First-principles data

Crystal  Space group  Case  Method  Remark  Result  experimental value
monoclinic Ti2GeSi3(130)  #5  -  r2SCAN  on the TiGeSi side of (130), O next to Ti, H to Si and Ti  barrier to splitting adsorbed H2O in r2SCAN 0.51 eV; transition-state energy for splitting H2O in r2SCAN -0.61 eV  -
rhombohedral CeHfN2 (cerium hafnium nitride)  #166  -  r2SCAN  -  volume 13.5 Å³ per atom  -
Cu3Au-type Pt3Mn  -  -  r2SCAN  -  magnetic moment 1.14 μB per atom  saturation moment per atom 1.03 μB (Cu3Au type, 77 K)
tetragonal BaMg4Si2 (barium magnesium silicide)  #136  (301) slab  r2SCAN  -  work function 2.98 eV  -